Calculations on anticotunnite dimagnesium silicide with r2SCAN yield a magnetization M of 0.00 Bohr magnetons per atom.